PbHg2TeSSe (P21) (on the lattice of CdHg2TeSSe) was studied in PBEsol (remark: doubtful), where its ⟨dNN⟩ equals 2.571 Å.

In5P2As3 (I-4m2) (on the lattice of In5P2Sb3) was studied in r2SCAN, where its ⟨dNN⟩ equals 2.715 Å and its avg. NN distance at the As site (4 neighbors) equals 2.749 Å.

Ta3Pd2 (I4/mmm) (+2% biaxial strain in the (001) plane, other dimensions held) was studied in r2SCAN, where its ⟨dNN⟩ equals 2.779 Å, its d_min(Ta–first shell) equals 2.749 Å and its distance from Ta to its farthest first-shell neighbor equals 3.350 Å.

RhCu3 (Pmmm) (on the lattice of AuCu3) was studied in r2SCAN, where its ⟨dNN⟩ equals 2.605 Å and its avg. NN distance at the Rh site (12 neighbors) equals 2.662 Å.

Within r2SCAN, Ag3NbS2TeSe (Cm) (+2% biaxial strain in the (001) plane, other dimensions held) is found to have a ⟨dNN⟩ of 2.479 Å, a d_min(Te–first shell) of 2.732 Å and a distance from Te to its farthest first-shell neighbor of 2.780 Å.

AgCdIrH6 (F-43m) (on the lattice of NaCdIrH6) was studied in HSE06, where its ⟨dNN⟩ equals 1.840 Å and its avg. NN distance at the Ag site (12 neighbors) equals 2.461 Å.

Within r2SCAN, Pb2Ge3C (Cm) (on the lattice of Sn2Ge3C) is found to have a ⟨dNN⟩ of 2.214 Å and a mean first-shell distance at the Pb site of 2.309 Å.

CdO (Fm-3m) (on the lattice of CaO) was studied in r2SCAN, where its ⟨dNN⟩ equals 2.397 Å and its avg. NN distance at the Cd site (6 neighbors) equals 2.397 Å.

Within r2SCAN, InGaB2N4 (I-42m) (+1.6% uniaxial strain along [001], other dimensions held) is found to have a ⟨dNN⟩ of 1.759 Å, a d_min(B–first shell) of 1.673 Å and a distance from B to its farthest first-shell neighbor of 1.673 Å.

CsAuBr6 (R-3) was studied in r2SCAN, where its ⟨dNN⟩ equals 2.663 Å, its lattice parameter along the a axis equals 10.13 Å, its unit-cell edge length c equals 9.108 Å and its mean first-shell distance at the Br site equals 2.513 Å.

Within r2SCAN, W2Co3Al (Cmmm) (-3.6% biaxial strain in the (001) plane, other dimensions held) is found to have a ⟨dNN⟩ of 2.365 Å, a d_min(Al–first shell) of 2.265 Å and a distance from Al to its farthest first-shell neighbor of 2.705 Å.

FePdPt2 (P4/mmm) (+1.5% uniaxial strain along [110], other dimensions held) was studied in r2SCAN, where its ⟨dNN⟩ equals 2.748 Å, its d_min(Fe–first shell) equals 2.748 Å and its distance from Fe to its farthest first-shell neighbor equals 2.789 Å.

In3GaN4 (I-42m) (+3% biaxial strain in the (001) plane, other dimensions held) was studied in r2SCAN, where its ⟨dNN⟩ equals 2.083 Å, its d_min(In–first shell) equals 2.199 Å and its distance from In to its farthest first-shell neighbor equals 2.221 Å.

Within HSE06, Na2BaSnCl6 (R3) (on the lattice of Na2SrSnCl6) is found to have a ⟨dNN⟩ of 2.770 Å and an avg. NN distance at the Ba site (6 neighbors) of 3.066 Å.

Within r2SCAN, Ta3Mo (Cmcm) (on the lattice of V3Mo) is found to have a ⟨dNN⟩ of 2.597 Å and a mean first-shell distance at the Ta site of 2.699 Å.

La2Rh6BC (Fm-3m) (on the lattice of Sm2Rh6BC) was studied in PBEsol, where its ⟨dNN⟩ equals 2.238 Å and its avg. NN distance at the La site (12 neighbors) equals 2.945 Å.

Within r2SCAN+rVV10, SnMoTe4 (P-6m2) (on the lattice of TiMoTe4) is found to have a ⟨dNN⟩ of 2.861 Å and an avg. NN distance at the Sn site (6 neighbors) of 2.993 Å.

Within HSE06, Ti2Fe3P2 (R3m) (on the lattice of Ti2Ru3P2) is found to have a ⟨dNN⟩ of 2.487 Å and a mean first-shell distance at the Fe site of 2.627 Å.

Within r2SCAN, Co2Zn2Ge (P-3m1) (-2.4% uniaxial strain along [11-20], other dimensions held) is found to have a ⟨dNN⟩ of 2.375 Å, a d_min(Co–first shell) of 2.314 Å and a distance from Co to its farthest first-shell neighbor of 2.591 Å.

Al5P2AsSb2 (R3m) (on the lattice of Ga5P2AsSb2) was studied in r2SCAN, where its ⟨dNN⟩ equals 2.456 Å and its avg. NN distance at the Al site (4 neighbors) equals 2.504 Å.

Within r2SCAN+D3(BJ), TaS2 (P-3m1) (on the lattice of TaSe2) is found to have a ⟨dNN⟩ of 2.491 Å and an avg. NN distance at the S site (3 neighbors) of 2.491 Å.

Within r2SCAN, AgRhGeS4 (Imma) (on the lattice of AgRhSnS4) is found to have a ⟨dNN⟩ of 2.442 Å and an avg. NN distance at the Ge site (6 neighbors) of 2.498 Å.

Within r2SCAN, BaKAuF6 (C2) (on the lattice of BaAgAuF6) is found to have a ⟨dNN⟩ of 2.172 Å and an avg. NN distance at the K site (4 neighbors) of 2.610 Å.

Within r2SCAN, Zr4Mo (I4/m) (on the lattice of Ti4Mo) is found to have a ⟨dNN⟩ of 2.695 Å and an avg. NN distance at the Zr site (14 neighbors) of 2.991 Å.